GGA-PBEsol run on MgCd4Se2Te3 in I-4m2, (100) surface, 6.7 Å film finished: E_vac − E_VBM = 5.2 eV
HSE run on BiGeScTe4, sheet (remark: doubtful) finished: E_vac − E_VBM = 6.1 eV